DFT-PBE predicts that the (110) face of chalcopyrite ZnSiP2 (I-42d, no. 122) (9.5 Å thick) has an electron affinity (EA) of 4.57 eV.